Computed values

Al5NiHf (P4/mmm, #123), Hf-site Zr, 1 out of 4 by optB88-vdW => density of states within about 0.4 eV of the Fermi level 0.367 states/eV per atom
Sn2Ge5Se2Te5 (Cm, #8), Se-site Sb (next to 6 Ge), 1 out of 6 by WC (remark: doubtful: it includes the strain energy of another functional's geometry) => substitution energy 0.98 eV
ZnSrAsF, slab cut parallel to the (100) plane, ca. 8 Å thick, outermost arsenic exchanged for bismuth by hybrid DFT (HSE06) => ionization energy 3.07 eV
GaMnSi (I4/mmm, #139) by r2SCAN+rVV10 => density of states within about 0.2 eV of the Fermi level 0.459 states/eV per atom
GaIn2Zr(100) surface (I4/mmm, #139), 4.1 Å slab by DFT (PBEsol) => calculated band gap 0.00 eV
RhRu5(10-10) surface (R32, #155), 8.1 Å slab by r2SCAN+D3(BJ) => calculated band gap 0.00 eV
ZnLa2BaS5 (I4/mcm, #140), La-site Ca, 1 out of 8 by hybrid DFT (HSE06) => substitution energy 2.92 eV
Al2Rh3Ir3 (Pmmm, #47) by hybrid DFT (HSE06) => density of states within about 0.4 eV of the Fermi level 0.587 states/eV per atom
MoRb2Cl4Br2 (I4/mmm, #139) by DFT (r2SCAN) => formation energy -1.64 eV/atom
In3Pt2Ca3(10-10) surface (P-62m, #189), 19.1 Å slab by optB88-vdW (remark: doubtful: it includes the strain energy of another functional's geometry) => surface energy 0.97 J/m2
InAgMgSe3 (Cm, #8) by DFT (r2SCAN) => lattice constant a 14.12 Å, lattice constant b 4.251 Å, lattice constant c 6.069 Å, density 4.879 g/cm³, mean distance to the nearest neighbour 2.573 Å, β of the conventional cell 115.2 °
Zn6Mg6Ca(10-11) surface (P6/mmm, #191), 4.2 Å slab by DFT (r2SCAN) => calculated band gap 0.00 eV
Ni4PdSc5 (P4/mmm, #123), neutral missing Ni atom (site 2 of 2), relative to the pure elements, supercell of 40 atoms by DFT (r2SCAN) => formation energy 1.39 eV
Mg4HfSnO8 (F-43m), Sb substituting for Sn, 1 in 4 by MS-PBEl (remark: doubtful: it includes the strain energy of another functional's geometry) => substitution energy 1.44 eV
Sc8Y (I4/mmm, #139) by DFT (PBEsol) => lowest optical phonon at the zone centre (negative if imaginary) 117.0 cm⁻¹
Cu5Ni5Sc2 (Pmmm, #47), neutral missing Sc atom (next to 10 Cu and 8 Ni), supercell of 24 atoms by DFT (r2SCAN) => density of states within about 0.4 eV of the Fermi level 0.736 states/eV per atom